GGA-PBEsol gives ZrTiS4 (space group P21/m) an a-axis length of 6.401 Å, a lattice constant b of 3.653 Å and a c-axis lattice parameter of 9.857 Å.
GGA-PBEsol predicts that SnPb2S2Te (space group C2, no. 5) has an a-axis length of 7.421 Å, a lattice constant b of 12.78 Å, a c-axis lattice parameter of 4.241 Å, a volumetric mass density of 7.293 g/cm^3, an average nearest-neighbour interatomic distance of 2.927 Å and a mean interatomic distance between tellurium and its 6 nearest neighbouring atoms of 3.118 Å.
GGA-PBE gives GaInAsSb (space group Pmm2, no. 25) an a-axis length of 4.375 Å, a lattice constant b of 4.397 Å, a c-axis lattice parameter of 12.37 Å, a volumetric mass density of 5.321 g/cm^3, an average nearest-neighbour interatomic distance of 2.655 Å and a separation of the closest pair of atoms of 2.564 Å.
GGA-PBEsol gives a (110) slab of copper (thickness ≈ 9 Å) an a-axis length of 2.520 Å, a lattice constant b of 3.564 Å, an average nearest-neighbour interatomic distance of 2.459 Å and a geometric thickness (center to center of the outermost atoms) of 7.388 Å.
PBE+D3(BJ) gives Zr_Ti in TiHfCl8 (space group P2, no. 3) (1/4 substitution) an a-axis length of 6.098 Å, a lattice constant b of 7.368 Å, a c-axis lattice parameter of 6.264 Å, a mean dopant-site bond length (CN = 6) of 2.500 Å and a ΔV_atom/V_atom of 1.339 %.
r²SCAN predicts that Ag substituting for Au in SrAuSi3 (space group I4mm) (1 in 5) has an a-axis length of 4.431 Å, a c-axis lattice parameter of 9.930 Å, a mean dopant-site bond length (CN = 5) of 2.559 Å and a ΔV_atom/V_atom of 0.342 %.
r²SCAN predicts that K2Te (space group Fm-3m) has an a-axis length of 8.186 Å, a volumetric mass density of 2.492 g/cm^3, an average nearest-neighbour interatomic distance of 3.544 Å and a separation of the closest pair of atoms of 3.544 Å. As measured, K2Te (Fm-3m) has a = 8.15 Å (fluorite, X-ray diffraction) and a density of 2.51 g/cm³ (fluorite, X-ray).
GGA-PBEsol gives Ca substituting for Lu in LuH3O3 (space group P63) (1 in 4) an a-axis length of 6.171 Å, a c-axis lattice parameter of 3.437 Å, a mean dopant-site bond length (CN = 15) of 2.540 Å and a ΔV_atom/V_atom of 1.187 %.